Simulation summary

compound, system, method, remark, result
Al_Si at the Y3Si5(0001)/Si(111) interface, incorporated dose: 1.3x10^14 at/cm2, HSE, an idealized interface; the same calculation in r2SCAN failed its lab check, "site energy w.r.t. the main interface site (substitutional, bulk-like Si) 1.08 eV; relative energy (Si site in the 3rd Si atomic layer vs. main interface site) 0.46 eV; site energy when replacing a host atom in the second silicon atomic layer, with the main interface site taken as zero 0.00 eV; E(Si site, 2nd Y3Si5 atomic layer) − E(main interface site) 0.11 eV; energy for Si-site substitution in the Y3Si5 interior with respect to the main interfacial site -0.04 eV"
"a-SiO2/largely crystalline HfO2 with a mixed AcO_x–TlO_x layer (50% Ac, 50% Tl, dose 3.6×10¹⁴ cations/cm²)", -, r²SCAN, a learned potential made the glass; this method failed its lab check, ΔVth -0.551 V; thickness gain 1.508 Å; energy per cation with respect to the bulk crystalline oxide -0.927 eV
substitutional Se on Ge or Si sites at the Ge/Si(001) interface, incorporated dose: 1.69x10^14 at/cm2, HSE, -, "site energy w.r.t. the main interface site (substitutional, bulk-like Si) 0.00 eV; relative energy (Si site in the 3rd Si atomic layer vs. main interface site) 0.02 eV; energy change on moving the impurity from the main interface site to a substitutional site in the first silicon atomic layer 0.00 eV; site energy w.r.t. the main interface site (substitutional, bulk-like Ge) 0.11 eV"
AgInS2(101) (I-42d) on InGaO3(0001) (P63/mmc), -, r²SCAN+rVV10 with HSE06 band edges, -, valence-band edge of AgInS2 above that of InGaO3 2.34 eV; conduction-band edge of AgInS2 above that of InGaO3 0.50 eV